Calculated properties

| formula | case | method | remark | EB (bound if positive) relative to 2 separate interstitial F atoms at 5.1 Å in a-InGaZnO4, for EF = E_CBM(a-InGaZnO4) [eV] |
|---|---|---|---|---|
| oxygen vacancy with 2 incorporated fluorine atoms near the interface of amorphous SiO2 on amorphous InGaZnO4 | 1.2 Å into the amorphous InGaZnO4 from interface 2 | DFT-HSE06 | one site in one model; not checked against measurements | 2.26 |